Computed values

We ran DFT-HSE06 on a tantalum–hydrogen defect pair (Ta_{Hf}–H_{i}) in m-hafnium oxide (q = +1, S = 1/2, approximately C1 symmetry) (remark: this charge is never the stable one) and found that its total net spin on hydrogen atoms is 0.02 electrons, its total net spin on hafnium atoms is 0.05 electrons, its total net spin on oxygen atoms is 0.24 electrons and its total net spin on tantalum atoms is 0.69 electrons.